Computed values

| crystal | space group | method | result |
|---|---|---|---|
| La3Al4Sn2 | P-62m | r2SCAN | mean Bader basin volume (La) 24.4 Å³; mean Bader basin volume (Al) 21.5 Å³; mean Bader basin volume (Sn) 34.8 Å³ |
| Mo₃Mn₃N | No. 227 | r2SCAN | mean Bader basin volume (Mo) 15.0 Å³; mean Bader basin volume (Mn) 11.9 Å³; mean Bader basin volume (N) 8.8 Å³ |